HSE06 with spin-orbit coupling where it matters, averaged at 300 K, over all directions predicts that Sr5Cd3Sb3F7 (space group P4/nmm) has an average hole effective mass (HSE06) of 0.37 m0.

HSE06 with spin-orbit coupling where it matters, averaged at 300 K gives ordered InBr0.5Cl0.5 (space group Amm2) an average hole effective mass (HSE06) of 0.31 m0.

HSE06 with spin-orbit coupling where it matters, averaged at 300 K, over all directions predicts that BaCdAsF (space group P4/nmm) has an average hole effective mass (HSE06) of 0.55 m0.